DFT results

A full inhibitor layer of aniline (bound by aniline → C6H6N* + ½ H2) on bare Mo(110) slab (supercell area 1.54 nm², surface density 2.6 molecules per nm²) was studied in r2SCAN+rVV10, where its E_vac − E_F equals 3.11 eV.
Within RPBE//r2SCAN+rVV10, N-covered Ru(0001) at a coverage of 7.9 N atoms/nm², starting from the clean surface (in-plane supercell area: 0.76 nm2) (remark: r2SCAN+rVV10 missed its lab check on level shifts) is found to have a φ of 5.71 eV and a ΔΦ relative to the unmodified surface of 0.91 eV.
Within rev-vdW-DF2//r2SCAN+rVV10, Br-covered Cu(110) at a coverage of 2.8 Br atoms/nm², starting from the clean surface (in-plane supercell area: 0.72 nm2) (remark: r2SCAN+rVV10 missed its lab check on level shifts) is found to have a φ of 5.31 eV and a ΔΦ relative to the unmodified surface of 0.59 eV.